Simulation summary

[r²SCAN] Ru at the (310)[001] Σ5 STGB of bcc Mo, substituting for Mo, 6.37 solute atoms per nm²: shortest Ru-Mo distance = 2.46 Å, shortest Ru-Ru distance = 3.15 Å, Bader charge of the Ru solute = -0.74 e, expansion normal to the boundary, relative to the clean one = -0.07 Å